We ran PET-OMAD-S (machine-learned potential) on GaAl$_{5}$P$_{3}$As$_{3}$ (Pmm2, no. 25) and found that its volume is 21.6 Å³ per atom.
As measured, unstrained GaN (zincblende, F-43m) has a band gap of 3.23 eV (direct, modulated photoreflectance). When cubic gallium nitride (biaxially strained by -2% in the (110) plane) is calculated with r²SCAN+D3(BJ), the calculated E$_{g}$^dir is 2.249 eV.
When Pt$_{8}$Ga (I4/mmm, no. 139) is calculated with r²SCAN+rVV10, the electronic DOS in a window of about ±0.2 eV centered on the Fermi energy is 0.903 states/eV per atom.
When BaPb$_{2}$O$_{3}$ (Imma, no. 74) is calculated with PBEsol, the calculated E$_{g}$^dir is 1.453 eV.
When Cu$_{2}$Ga$_{2}$STe$_{3}$ (C2, no. 5) is calculated with PET-MAD-S 1.6 (machine-learned potential), the ΔH$_{f}$ is -0.43 eV/atom.
When TiGe$_{2}$C$_{3}$ (P6$_{3}$mc, no. 186) is calculated with TASK, the CBM effective mass is 0.54 m0.
When Sc$_{3}$SnC (Pm$\bar{3}$m, no. 221) is calculated with optB88-vdW, the volume is 18.6 Å³ per atom.
When Mg$_{8}$NiRh$_{3}$ (C2/m, no. 12) is calculated with PBEsol, the K$_{0}$ is 66 GPa.
We ran HISS on NaMg$_{4}$SbBi$_{2}$ (P4/mmm, no. 123) and found that its calculated energy band gap is 0.93 eV.
When Ta$_{4}$Pd (I4/mmm, no. 139) is calculated with HSE06, the volume is 17.4 Å³ per atom.
We ran HSE06 on Sr2SnPbSi (Pm) (on the lattice of Sr2SnSiGe) and found that its minimum optical phonon frequency ω$_{min}$ at the Γ point (imaginary modes negative) is 48.93 1/cm.
We ran PET-OMat-S (machine-learned potential) on SrNi$_{2}$Cu$_{3}$ (P6/mmm, no. 191) and found that its K$_{0}$ is 96 GPa.